Calculated properties

compound & space group & system & functional & remark & defect formation energy [eV] \\
\hline
Pd$_{3}$AgCu$_{2}$ & No. 123 & neutral Cu-on-Pd antisite defect (Cu$_\text{Pd}$) (8-fold site), 24-atom supercell, referenced to the pure elements & rev-vdW-DF2 & doubtful: it includes the strain energy of another functional's geometry & -0.12 \\
NbMo2ReS8 & Imm2 & neutral S interstitial, 24-atom cell, from the pure elements & MS0 & doubtful: it includes the strain energy of another functional's geometry & 3.02 \\
HgZnTe2 & C222 & neutral Te interstitial, 24-atom cell, from the pure elements & HSE & doubtful: it includes the strain energy of another functional's geometry & 2.39 \\
NaRuBi2O6 & R3 & neutral Ru-on-Bi antisite (site 1 of 2), 30-atom cell, from the pure elements & optB88-vdW & doubtful: it includes the strain energy of another functional's geometry & 1.42 \\
Mg$_{5}$Ag$_{5}$Zn$_{2}$ & No. 12 & neutral Mg monovacancy (V$_\text{Mg}$) (site 2 of 3), 36-atom supercell, referenced to the pure elements & HSE & doubtful: it includes the strain energy of another functional's geometry & 0.95 \\
TaNb2W3C3 & P3m1 & neutral Nb-on-Ta antisite, 36-atom cell, from the pure elements & r²SCAN & - & 0.11 \\
Mo$_{6}$PtAg & No. 200 & neutral Ag-on-Pt antisite defect (Ag$_\text{Pt}$), 32-atom supercell, referenced to the pure elements & PET-OMat-S (machine-learned potential) & - & 2.27 \\
BaFe$_{2}$F$_{8}$ & No. 5 & neutral F monovacancy (V$_\text{F}$) (site 2 of 4), 33-atom supercell, referenced to the pure elements & GGA-PBEsol & - & 3.16 \\